Simulation summary

Formula & Space group & System & Method & Calculated band gap [eV] \\
\hline
Pt$_{2}$Ni$_{6}$La$_{4}$SiGe$_{7}$ & I$\bar{4}$2m & - & HSE06 hybrid DFT & 0.00 \\
Ba2Mg4Ni2ZnCd & P4mm & on the lattice of Ba2Mg4Au2ZnCd & DFT (PBEsol) & 0.00 \\
ZnSnPb$_{2}$Te$_{4}$ & P4/mmm & - & rSCAN & 0.00 \\
C$_{46}$H$_{54}$Si$_{2}$ & P$\bar{1}$ & under 2 GPa pressure & DD-RSH-CAM & 2.25 \\